{"formula": "amorphous indium gallium oxide with an atomic In:Ga ratio of 2:1", "case": "In atom (bonded to 7 O; 3.92 Å from the defect) at interstitial H (charge -1; as H on metal; nearest metals In at 1.8 Å, In at 1.9 Å, In at 2.9 Å, In at 3.0 Å and Ga at 3.7 Å)", "xc": "HSE06 on r2SCAN geometries", "remark": "such values missed their lab check, which had only other elements; a learned potential made the glass; usually not the lowest form at this charge", "¹¹⁵In nuclear quadrupole coupling constant (C_Q) [MHz]": -281}
{"formula": "amorphous InGaZnO_x (In/Ga/Zn molar ratio 1/4/1)", "case": "In atom (bonded to 5 O; to 6 O without the defect; 2.50 Å from the defect) at an O vacancy (charge +2; the missing O was bonded to 3 In and 1 Ga; nearest metals In at 2.4 Å, In at 2.5 Å, In at 2.5 Å, Ga at 2.5 Å and Ga at 3.2 Å)", "xc": "HSE06 on r2SCAN geometries", "remark": "such values missed their lab check, which had only other elements; a learned potential made the glass; includes a lasting rearrangement of the glass", "¹¹⁵In nuclear quadrupole coupling constant (C_Q) [MHz]": 134}
{"formula": "amorphous InGaZnO_x (In/Ga/Zn molar ratio 1/3/6)", "case": "In atom (bonded to 6 O at 2.07 to 2.36 Å), defect-free quenched configuration #7", "xc": "HSE06 on r2SCAN geometries", "remark": "such values missed their lab check, which had only other elements; a learned potential made the glass; the sign means little, as η is near 1", "¹¹⁵In nuclear quadrupole coupling constant (C_Q) [MHz]": 248}
{"formula": "amorphous In-Ga-Zn oxide (In:Ga:Zn = 2:1:2)", "case": "In atom (bonded to 4 O at 2.00 to 2.10 Å) (the higher in coupling of 2 such), defect-free, quenched sample 6", "xc": "HSE06 on r2SCAN geometries", "remark": "such values missed their lab check, which had only other elements; a learned potential made the glass", "¹¹⁵In nuclear quadrupole coupling constant (C_Q) [MHz]": 258}
{"formula": "amorphous InGaZnO_x (In/Ga/Zn molar ratio 10/1/1)", "case": "In atom (bonded to 6 O; to 5 O without the defect; 2.63 Å from the defect) at interstitial H (charge -1; as a hydroxyl; nearest metals In at 2.5 Å, In at 2.6 Å, In at 2.7 Å, In at 2.7 Å and In at 3.0 Å)", "xc": "HSE06 on r2SCAN geometries", "remark": "such values missed their lab check, which had only other elements; a learned potential made the glass; it may ionize in a larger cell; metals trap two of the electrons, and in HSE06 such forms are almost never as stable as charge +1; includes a lasting rearrangement of the glass", "¹¹⁵In nuclear quadrupole coupling constant (C_Q) [MHz]": -136}
{"formula": "amorphous In-Ga oxide (In:Ga = 1:1)", "case": "In atom (bonded to 4 O and 1 H; to 5 O without the defect; 2.01 Å from the defect) at an O vacancy holding two H (charge +2; as one H on metal and a hydroxyl; the missing O was bonded to 3 In and 1 Ga; nearest metals In at 2.0 Å, In at 2.2 Å, Ga at 2.4 Å, In at 2.8 Å and In at 3.8 Å)", "xc": "HSE06 on r2SCAN geometries", "remark": "such values missed their lab check, which had only other elements; a learned potential made the glass", "¹¹⁵In nuclear quadrupole coupling constant (C_Q) [MHz]": 186}
{"formula": "amorphous In-Ga oxide (In:Ga = 1:2)", "case": "In atom (bonded to 5 O and 1 H; to 5 O without the defect; 1.86 Å from the defect) at interstitial H (charge -1; as H on metal; nearest metals In at 1.8 Å, In at 1.9 Å, Ga at 2.6 Å, Ga at 3.0 Å and Ga at 3.1 Å)", "xc": "DFT (r2SCAN)", "remark": "such values missed their lab check, which had only other elements; a learned potential made the glass; usually not the lowest form at this charge; includes a lasting rearrangement of the glass", "¹¹⁵In nuclear quadrupole coupling constant (C_Q) [MHz]": 223, "quadrupolar asymmetry": 0.68}
{"formula": "amorphous In2O3", "case": "In atom (with a share of the trapped electrons; neighbours O at 2.15, 2.17 and 2.31 Å; nearest metal In at 2.99 Å; 1.66 Å from the defect) at an O vacancy with one H 2.5 Å away (charge -1; as H on metal; the missing O was bonded to 3 In; the metals nearest to the vacant site are In at 1.7 Å, In at 2.0 Å, In at 2.5 Å, In at 3.3 Å and In at 4.0 Å)", "xc": "HSE06 on r2SCAN geometries", "remark": "such values missed their lab check, which had only other elements; a learned potential made the glass; it may ionize in a larger cell; metals trap two of the electrons, and in HSE06 such forms are almost never as stable as charge +1", "¹¹⁵In nuclear quadrupole coupling constant (C_Q) [MHz]": -307, "quadrupolar asymmetry": 0.71}
{"formula": "amorphous InGaZnO_x (In/Ga/Zn molar ratio 3/1/1)", "case": "In atom (bonded to 6 O; to 5 O without the defect; 3.73 Å from the defect) at an O vacancy (charge 0; the missing O was bonded to 2 In and 2 Zn; nearest metals Zn at 1.5 Å, In at 1.9 Å, In at 2.3 Å, Zn at 2.3 Å and Zn at 3.5 Å)", "xc": "HSE06 on r2SCAN geometries", "remark": "such values missed their lab check, which had only other elements; a learned potential made the glass; it may ionize in a larger cell", "¹¹⁵In nuclear quadrupole coupling constant (C_Q) [MHz]": 308}
{"formula": "amorphous InGaZnO_x (In/Ga/Zn molar ratio 4/1/1)", "case": "In atom (bonded to 5 O at 2.10 to 2.22 Å), defect-free quenched configuration #6", "xc": "DFT (r2SCAN)", "remark": "such values missed their lab check, which had only other elements; a learned potential made the glass", "¹¹⁵In nuclear quadrupole coupling constant (C_Q) [MHz]": 305, "quadrupolar asymmetry": 0.33}
{"formula": "amorphous indium zinc oxide with an atomic In:Zn ratio of 2:1", "case": "In atom (bonded to 5 O; 3.70 Å from the defect) at interstitial H (charge -1; as H on metal; nearest metals In at 1.8 Å, In at 2.0 Å, Zn at 2.9 Å, Zn at 3.1 Å and In at 3.4 Å)", "xc": "DFT (r2SCAN)", "remark": "such values missed their lab check, which had only other elements; a learned potential made the glass; usually not the lowest form at this charge", "¹¹⁵In nuclear quadrupole coupling constant (C_Q) [MHz]": -300, "quadrupolar asymmetry": 0.68}
{"formula": "amorphous In-Zn oxide (In:Zn = 1:1)", "case": "In atom (bonded to 6 O; 2.72 Å from the defect) at an O vacancy holding two H (charge +2; as one H on metal and a hydroxyl; the missing O was bonded to 3 In and 1 Zn; nearest metals Zn at 1.8 Å, In at 2.2 Å, In at 2.3 Å, In at 2.8 Å and In at 3.0 Å)", "xc": "DFT (r2SCAN)", "remark": "such values missed their lab check, which had only other elements; a learned potential made the glass", "¹¹⁵In nuclear quadrupole coupling constant (C_Q) [MHz]": -171, "quadrupolar asymmetry": 0.63}
{"formula": "amorphous InGaZnO_x (In/Ga/Zn molar ratio 5/1/6)", "case": "In atom (bonded to 6 O at 2.09 to 2.32 Å), defect-free quenched configuration #6", "xc": "HSE06 on r2SCAN geometries", "remark": "such values missed their lab check, which had only other elements; a learned potential made the glass", "¹¹⁵In nuclear quadrupole coupling constant (C_Q) [MHz]": -162}
{"formula": "amorphous InGaZnO_x (In/Ga/Zn molar ratio 3/2/1)", "case": "In atom (bonded to 5 O; to 6 O without the defect; 3.89 Å from the defect) at an O vacancy with one H 2.8 Å away (charge -1; as H on metal; the missing O was bonded to 4 In; the metals nearest to the vacant site are In at 1.7 Å, In at 2.0 Å, In at 2.2 Å, In at 2.4 Å and Ga at 3.4 Å)", "xc": "HSE06 on r2SCAN geometries", "remark": "such values missed their lab check, which had only other elements; a learned potential made the glass; it may ionize in a larger cell; metals trap two of the electrons, and in HSE06 such forms are almost never as stable as charge +1", "¹¹⁵In nuclear quadrupole coupling constant (C_Q) [MHz]": 297}
{"formula": "amorphous InGaZnO_x (In/Ga/Zn molar ratio 1/1/2)", "case": "In atom (bonded to 6 O; 3.85 Å from the defect) at an O vacancy with one H 2.1 Å away (charge -1; as H on metal; the missing O was bonded to 2 Ga and 1 Zn; the metals nearest to the vacant site are Ga at 1.4 Å, Ga at 1.4 Å, Zn at 2.1 Å, In at 3.1 Å and Zn at 3.1 Å)", "xc": "LAK on r2SCAN geometries", "remark": "such values missed their lab check, which had only other elements; a learned potential made the glass; metals trap two of the electrons, and in HSE06 such forms are almost never as stable as charge +1", "¹¹⁵In nuclear quadrupole coupling constant (C_Q) [MHz]": 308}
{"formula": "amorphous InGaZnO_x (In/Ga/Zn molar ratio 2/3/1)", "case": "In atom (bonded to 5 O; 3.96 Å from the defect) at an O vacancy (charge 0; the missing O was bonded to 1 In and 2 Ga; nearest metals Ga at 1.6 Å, Ga at 1.6 Å, In at 2.3 Å, Ga at 3.5 Å and Ga at 3.8 Å)", "xc": "HSE06 on r2SCAN geometries", "remark": "such values missed their lab check, which had only other elements; a learned potential made the glass", "¹¹⁵In nuclear quadrupole coupling constant (C_Q) [MHz]": -322}
{"formula": "amorphous indium gallium oxide with an atomic In:Ga ratio of 3:1", "case": "In atom (bonded to 5 O; to 6 O without the defect; 2.16 Å from the defect) at an O vacancy (charge 0; the missing O was bonded to 4 In; nearest metals In at 1.5 Å, In at 2.2 Å, In at 2.2 Å, In at 2.5 Å and In at 3.7 Å)", "xc": "DFT (r2SCAN)", "remark": "such values missed their lab check, which had only other elements; a learned potential made the glass; the sign means little, as η is near 1", "¹¹⁵In nuclear quadrupole coupling constant (C_Q) [MHz]": -77, "quadrupolar asymmetry": 0.90}
{"formula": "amorphous indium zinc oxide with an atomic In:Zn ratio of 5:1", "case": "In atom (bonded to 5 O; 3.42 Å from the defect) at interstitial H (charge -1; as H on metal; nearest metals Zn at 1.7 Å, In at 1.9 Å, In at 2.3 Å, In at 3.1 Å and In at 3.4 Å)", "xc": "LAK on r2SCAN geometries", "remark": "such values missed their lab check, which had only other elements; a learned potential made the glass; usually not the lowest form at this charge", "¹¹⁵In nuclear quadrupole coupling constant (C_Q) [MHz]": 132}
{"formula": "amorphous InGaZnO4 cooled from the melt at 270 K/ps", "case": "In atom (with a share of the trapped electrons; neighbours O at 2.14, 2.24, 2.25 and 2.29 Å; nearest metal Ga at 2.77 Å; 2.11 Å from the defect) at an O vacancy holding one H (charge -1; as H on metal; the missing O was bonded to 1 In, 1 Ga and 2 Zn; nearest metals Ga at 1.7 Å, Zn at 1.9 Å, In at 2.1 Å, Zn at 2.2 Å and Zn at 3.4 Å)", "xc": "LAK on r2SCAN geometries", "remark": "such values missed their lab check, which had only other elements; a learned potential made the glass; metals trap two of the electrons, and in HSE06 such forms are almost never as stable as charge +1", "¹¹⁵In nuclear quadrupole coupling constant (C_Q) [MHz]": 227, "quadrupolar asymmetry": 0.66}
{"formula": "amorphous InGaZnO_x (In/Ga/Zn molar ratio 2/1/1)", "case": "In atom (bonded to 5 O; 3.89 Å from the defect) at an O vacancy holding two H (charge 0; as two H on metals; the missing O was bonded to 1 In, 2 Ga and 1 Zn; nearest metals Ga at 1.7 Å, Zn at 1.8 Å, In at 2.2 Å, Ga at 3.1 Å and In at 3.7 Å)", "xc": "DFT (r2SCAN)", "remark": "such values missed their lab check, which had only other elements; a learned potential made the glass", "¹¹⁵In nuclear quadrupole coupling constant (C_Q) [MHz]": -192, "quadrupolar asymmetry": 0.37}
{"formula": "amorphous indium zinc oxide with an atomic In:Zn ratio of 1:2", "case": "In atom (with a share of the trapped electrons; neighbours O at 2.10, 2.14 and 2.15 Å; nearest metal Zn at 2.64 Å; 2.72 Å from the defect) at interstitial H (charge -1; as a hydroxyl; nearest metals Zn at 2.2 Å, Zn at 2.4 Å, Zn at 2.5 Å, In at 2.7 Å and In at 2.7 Å)", "xc": "DFT (r2SCAN)", "remark": "such values missed their lab check, which had only other elements; a learned potential made the glass; metals trap two of the electrons, and in HSE06 such forms are almost never as stable as charge +1; includes a lasting rearrangement of the glass", "¹¹⁵In nuclear quadrupole coupling constant (C_Q) [MHz]": -183, "quadrupolar asymmetry": 0.39}
{"formula": "amorphous InGaZnO_x (In/Ga/Zn molar ratio 1/3/2)", "case": "In atom (bonded to 5 O at 2.05 to 2.15 Å), defect-free quenched configuration #8", "xc": "HSE06 on r2SCAN geometries", "remark": "such values missed their lab check, which had only other elements; a learned potential made the glass", "¹¹⁵In nuclear quadrupole coupling constant (C_Q) [MHz]": 301}
{"formula": "amorphous InGaZnO_x (In/Ga/Zn molar ratio 1/2/1)", "case": "In atom (bonded to 6 O at 2.13 to 2.34 Å), defect-free quenched configuration #6", "xc": "HSE06 on r2SCAN geometries", "remark": "such values missed their lab check, which had only other elements; a learned potential made the glass", "¹¹⁵In nuclear quadrupole coupling constant (C_Q) [MHz]": 170}
{"formula": "amorphous InGaZnO_x (In/Ga/Zn molar ratio 3/1/2)", "case": "In atom (neighbours O at 2.06, 2.13, 2.19, 2.22 and 2.22 Å; nearest metal Ga at 3.04 Å; 1.96 Å from the defect) at an O vacancy (charge +2; the missing O was bonded to 2 In, 1 Ga and 1 Zn; nearest metals In at 2.0 Å, Ga at 2.1 Å, In at 2.6 Å, Zn at 2.8 Å and Zn at 3.2 Å)", "xc": "LAK on r2SCAN geometries", "remark": "such values missed their lab check, which had only other elements; a learned potential made the glass; includes a lasting rearrangement of the glass", "¹¹⁵In nuclear quadrupole coupling constant (C_Q) [MHz]": -81, "quadrupolar asymmetry": 0.72}